Simulation summary

compound; theory; remark; energy of the substitutional F above the most stable state of F there [eV]; energy of the interstitial F above the most stable state of F there [eV]
F diffusion along the Σ11 (332)[1-10] symmetric tilt grain boundary in bcc Mo; r2SCAN; this method missed its lab check; 0.89; 0.00